At the r2SCAN+D3(BJ) level, a nanosheet of monoclinic ZrTaS₂Se₂ (Pm) (1-layer) shows a formation energy per atom of -1.27 eV per atom. At the SevenNet-0 (machine-learned potential) level, trigonal B₄N₂PAs (P3m1) (remark: doubtful: it relaxed to a cell whose proportions differ from the given one's by over 8%) shows a Voigt–Reuss–Hill shear modulus of 95.40 GPa, an E_Hill of 260.4 GPa, a C11 of 469.0 GPa, a C12 of 330.5 GPa, a C13 of 186.4 GPa and a C33 of 544.1 GPa. At the DFT-PBE level, Ga2Al2Se5S (Cm) shows a CBM effective mass of 0.20 mₑ. According to revPBE, the rhombohedral CoAg (112̄0) surface (R3̄m) (6.8-Å-thick slab) has a N(E) within ~0.2 eV of EF of 1.073 states/eV per atom, a spin polarization P close to the Fermi level of -67.21 % and a maximum spin magnetic moment on a single atom of 1.952 μ_B. According to PBEsol+D3, monoclinic MgPb₃I₈ (P2/m) has a calculated band gap of 2.45 eV. According to DFT-r2SCAN, the V(Au)[0] defect (site 3 of 3) in trigonal Au₅CuSn₆ (P3̄m1) (36-atom host supercell) (remark: doubtful) has a N(E) within ~0.4 eV of EF of 0.329 states/eV per atom. According to PBE+D3(BJ), a sheet of ZrPtSe2Te2 (Pm) (2 layers) (remark: doubtful) has a work function of 4.81 eV. According to Tersoff (force field), monoclinic Si₂C₃ (C2/m) (remark: doubtful: it relaxed to a cell whose proportions differ from the given one's by over 8%) has an atomic volume of 9.6 Å3/atom. At the SevenNet-0+D3(BJ) (machine-learned potential) level, the hexagonal Gd₂O₃ (0001) surface (17.5-Å-thick slab) shows a surface energy σ of 1.14 J m⁻². According to DFT (LDA), TiNiAl4 (Amm2) has a N(E) within ~0.2 eV of EF of 0.543 states/eV per atom. At the DFT-PBE level, the In(Pt) defect in a sheet of PtTe₂ (with 14.3% indium) shows a work function of 4.95 eV. At the PBE+D3(BJ) level, the (110) surface of tetragonal SiS2 (I-42d) (6.0 Å film) (remark: doubtful: it includes the strain energy of another functional's geometry) shows a surface energy σ of 0.75 J m⁻². According to DFT-r2SCAN, the tetragonal Li₄NH (001) surface (I4₁/a) (7.4-Å-thick slab) has an IP of 2.44 eV. According to AM05, AlScInN3 (P3m1) has a calculated max. energy gap near EF of 1.560 eV and a calculated energy gap between occupied and unoccupied states of 1.560 eV. According to DFT-PBEsol, the chalcopyrite MgSiAs₂ (110) surface (12.6-Å-thick slab) has an electron affinity χ of 4.33 eV. According to DFT-HSE06, Cr3S4-type Co₃Se₄ has a magnetic moment per atom of 0.17 Bohr magnetons per atom. According to DFT-PBEsol, a (110) slab of NiFe (ca. 10 Å thick, outermost iron exchanged for manganese) has a work function of 4.48 eV. According to RPBE, the V(Br)[0] defect in orthorhombic RbMgHBr₂ (Pmmm) (30-atom host supercell) (remark: doubtful: a missing or small moment may come from starting with too little spin, or none) has a net μ_spin per cell of 0.000 μ_B and a maximum spin magnetic moment on a single atom of 0.000 μ_B. According to DFT (LDA), a sheet of AgNO2 (Imm2) (1 layer) has an electron affinity χ of 6.00 eV. According to DFT-PBE, the (11-20) surface of GaAlPSb (R3m) (6.2 Å film) has an electron affinity χ of 4.84 eV. According to DFT-PBEsol, tetragonal Ga₂Al₂SbAs₃ (P4̄m2) has a calculated max. energy gap near EF of 0.683 eV and a calculated energy gap between occupied and unoccupied states of 0.683 eV. At the DFT-PBE level, the (010) surface of TaNb3Ru4 (Cmmm) (12.0 Å film) shows an average nearest-neighbor distance of 2.644 angstrom, a distance between the top and bottom atomic planes of the slab of 11.13 angstrom and a shortest interatomic distance of 2.584 angstrom. When GeSe (Pnma) is measured, the band gap is 1.16 eV (orthorhombic). According to HSE06@PBE, orthorhombic GeSe has a calculated max. energy gap near EF of 1.226 eV and a calculated energy gap between occupied and unoccupied states of 1.226 eV. At the DFT-PBE level, SnGeSi2O8 (P1) (remark: doubtful) shows an orientationally averaged effective hole mass (harmonic average) of 2.400 mₑ.